Simulation summary

| crystal | symmetry | system | theory | result |
|---|---|---|---|---|
| NdCu2Ga2 | I4/mmm | - | r2SCAN | formation energy per atom -0.5 eV atom⁻¹ |
| Na2CdSe2 | Cc | - | r2SCAN | mass per unit volume 4.02 g/cm³; decomposition energy (negative if stable) 24 meV per atom; cohesion energy 2.72 eV atom⁻¹ |
| Pa₂OsAs | R3̄m, rhombohedral | - | r2SCAN | net spin moment 0.0 μ_B/atom |
| LaMnON | Pmmn, orthorhombic | - | r2SCAN | net spin moment 0.0 μ_B/atom |
| SrLu2Al2O7 | Cmcm | - | r2SCANh | calculated E_gap 6.3 eV |
| Na4BaP2 | R-3m | gap: HSE06, wavelength: 589, thickness: 500 | r2SCAN | calculated Kane energy parameter of the lowest vertical band-to-band transition 6.82 eV |
| LiCrS₂ | P6₃mc, hexagonal | - | PBE | formation energy per atom -1.0 eV atom⁻¹ |
| V7O15 | Cm | - | r2SCAN+U | cell volume per atom 14 Å3/atom |
| NaAlSi | F-43m | - | HSE06 | calculated lowest direct bandgap 1.85 eV |
| MnAg₁₀O₂ | R3̄m, rhombohedral | - | r2SCAN | formation energy per atom -0.4 eV atom⁻¹ |
| Ca5Sb3 | Pnma | - | r2SCAN+rVV10 | formation energy per atom -1.2 eV atom⁻¹ |
| NaSiH₃ | R3m, rhombohedral | - | r2SCAN | mass per unit volume 1.01 g/cm³; decomposition energy (negative if stable) 66 meV per atom; cohesion energy 2.60 eV atom⁻¹ |